First-principles data

We ran r2SCAN + SOC on RbAgLaCl5 (No. 15) and found that its spin splitting of the valence band is 0.00 meV, its valence-band spin-splitting constant is 0.00 eV Å, its CB spin splitting is 0.00 meV and its spin-splitting parameter α of the conduction band is 0.00 eV Å.
We ran r²SCAN on SrYNi2P2 (No. 164) and found that its E_f is -1.16 eV/atom.